Calculated properties

With transition-state theory on optB88-vdW//r2SCAN+rVV10, we obtain for the reaction C3H9OSi* + H* → C3H10OSi at a full inhibitor layer of (dimethylamino)trimethylsilane (bound by SiMe3(NMe2) + H* → SiC3H9* + C2H7N; 2.0 per nm²) on β-Si3N4(0001) with 6.0 OH and 6.0 NH per nm² (1.50 nm² cell) (remark: r2SCAN+rVV10 missed its lab check on layers' densities and losses; no saddle was found; the product isn't quite the equation's; the slab has a lower form) a log10 of the net turnover frequency in s⁻¹ at 150 °C, neglecting competing reactions of -30.7, a log10 of the net turnover frequency in s⁻¹ at 250 °C, neglecting competing reactions of -21.1, a log10 of the net turnover frequency in s⁻¹ at 350 °C, neglecting competing reactions of -14.7 and a log10 of the net turnover frequency in s⁻¹ at 450 °C, neglecting competing reactions of -10.1. Calculations on the reaction HfCpCl3 → Hf(C5H5)Cl2* + Cl* (HfCpCl3 = trichloro(cyclopentadienyl)hafnium) at a full inhibitor layer of butanethiol (bound by BuSH → C4H9* + S* + ½ H2; 2.7 per nm²) on clean tungsten (110) surface (10 Pa gas pressure, 1.48 nm² cell) with transition-state theory on rev-vdW-DF2//r2SCAN+rVV10 (remark: not checked against measurements; no saddle was found; the inhibitors move aside, over an unknown barrier; the product can fall back, so it assumes a further step that takes 1 s; the products lie above the transition state; with estimated vibrations) yield a log10 of the net turnover frequency in s⁻¹ at 150 °C, neglecting competing reactions of -18.5, a log10 of the net turnover frequency in s⁻¹ at 250 °C, neglecting competing reactions of -17.8 and a log10 of the net turnover frequency in s⁻¹ at 350 °C, neglecting competing reactions of -17.3. Calculations on the reaction O-H* + MoO2Cl2 → O-MoO2Cl* + HCl at a full inhibitor layer of dichlorodimethylsilane (bound by SiMe2Cl2 + H* → SiC2H6Cl* + HCl; 2.8 per nm²) on amorphous SiO2 surface with an OH density of 4.1 nm⁻² (10 Pa gas pressure, 1.45 nm² cell) with transition-state theory on ωB97M-V//r2SCAN+rVV10 (remark: not checked against measurements; one patch of a glass that a learned potential made; the slab has a lower form; with estimated vibrations) yield a log10 of the net turnover frequency in s⁻¹ at 250 °C, neglecting competing reactions of -5.1, a log10 of the net turnover frequency in s⁻¹ at 400 °C, neglecting competing reactions of -4.1 and a log10 of the net turnover frequency in s⁻¹ at 550 °C, neglecting competing reactions of -3.5. With transition-state theory on optB88-vdW//r2SCAN+rVV10, we obtain for the reaction [C2H3O2]* + Ru(PhEt)(Et-chd) → [C2H3O2]Ru(PhEt)* + Et-chd (Ru(PhEt)(Et-chd) = (1-ethyl-1,4-cyclohexadiene)(ethylbenzene)ruthenium) at a full inhibitor layer of acetic acid (bound by AcOH → C2H3O2* + ½ H2; 7.6 per nm²), less one molecule per cell, on clean ruthenium (0001) surface (10 Pa gas pressure, 1.57 nm² cell) (remark: not checked against measurements; from a constrained structure, not a true saddle; with estimated vibrations) a log10 of the net turnover frequency in s⁻¹ at 150 °C, neglecting competing reactions of -23.1, a log10 of the net turnover frequency in s⁻¹ at 250 °C, neglecting competing reactions of -18.7 and a log10 of the net turnover frequency in s⁻¹ at 350 °C, neglecting competing reactions of -15.7. Calculations on the reaction O-H* + Mo(PhEt)2 → O-Mo(PhEt)(PhEt·H)* (Mo(PhEt)2 = bis(ethylbenzene)molybdenum) at a full inhibitor layer of acetic acid (bound by AcOH + OH* → C2H3O2* + H2O; 5.4 per nm²), less one molecule per cell, on amorphous Al2O3 surface with an OH density of 7.2 nm⁻² (10 Pa gas pressure, 1.11 nm² cell) with transition-state theory on optB88-vdW//r2SCAN+rVV10 (remark: not checked against measurements; a surface atom is drawn up, over an unknown barrier; an unconfirmed saddle; one patch of a glass that a learned potential made; the product can fall back, so it assumes a further step that takes 1 s; the reference layer relaxed to a lower form; the slab has a lower form; with estimated vibrations) yield a log10 of the net turnover frequency in s⁻¹ at 150 °C, neglecting competing reactions of -29.8, a log10 of the net turnover frequency in s⁻¹ at 250 °C, neglecting competing reactions of -27.2 and a log10 of the net turnover frequency in s⁻¹ at 350 °C, neglecting competing reactions of -25.5. With transition-state theory on optB88-vdW//r2SCAN+rVV10, we obtain for the reaction [C6H17N2Si]* + MoCp2H2 → H* + [C6H17N2Si]MoH(C5H5)2* (MoCp2H2 = bis(cyclopentadienyl)dihydridomolybdenum) at a full inhibitor layer of bis(dimethylamino)dimethylsilane (bound by SiMe2(NMe2)2 → SiC6H17N2* + ½ H2; 2.0 per nm²) on clean molybdenum (110) surface (10 Pa gas pressure, 1.54 nm² cell) (remark: not checked against measurements; a structure isn't fully relaxed; from a constrained structure, not a true saddle; other bonds change too; the final products' energy is unknown; with estimated vibrations) a log10 of the net turnover frequency in s⁻¹ at 150 °C, neglecting competing reactions of -26.4, a log10 of the net turnover frequency in s⁻¹ at 250 °C, neglecting competing reactions of -21.6 and a log10 of the net turnover frequency in s⁻¹ at 350 °C, neglecting competing reactions of -18.3. Calculations on the reaction Ru(C6H6)(chd) → Ru(chd)* + C6H6* (Ru(C6H6)(chd) = (benzene)(1,3-cyclohexadiene)ruthenium) at a full inhibitor layer of butanethiol (bound by BuSH → C4H9S* + ½ H2; 5.6 per nm²), less one molecule per cell, on pristine (100) surface of TiN (10 Pa gas pressure, 1.78 nm² cell) with transition-state theory on optB88-vdW//r2SCAN+rVV10 (remark: not checked against measurements; from a constrained structure, not a true saddle; its electronic state is in doubt; the final products' energy is unknown; the inhibitors move aside, over an unknown barrier; the reference layer relaxed to a lower form; with estimated vibrations) yield a log10 of the net turnover frequency in s⁻¹ at 150 °C, neglecting competing reactions of -44.7, a log10 of the net turnover frequency in s⁻¹ at 250 °C, neglecting competing reactions of -36.3 and a log10 of the net turnover frequency in s⁻¹ at 350 °C, neglecting competing reactions of -30.6. Calculations on the reaction C2H3O2* + H2 → AcOH + H* at a full inhibitor layer of acetic acid (bound by AcOH + OH* → C2H3O2* + H2O; 6.7 per nm²) on amorphous HfO2 surface with an OH density of 6.7 nm⁻² (10 Pa gas pressure, 1.19 nm² cell) with transition-state theory on ωB97M-V//r2SCAN+rVV10 (remark: r2SCAN+rVV10 missed its lab check on layers' densities and losses; an approximate top, which may be no true saddle; an unconfirmed saddle; one patch of a glass that a learned potential made; the loss may only thin the layer; with estimated vibrations) yield a log10 of the net turnover frequency in s⁻¹ at 150 °C, neglecting competing reactions of -23.6, a log10 of the net turnover frequency in s⁻¹ at 250 °C, neglecting competing reactions of -17.7, a log10 of the net turnover frequency in s⁻¹ at 350 °C, neglecting competing reactions of -13.9 and a log10 of the net turnover frequency in s⁻¹ at 450 °C, neglecting competing reactions of -11.3.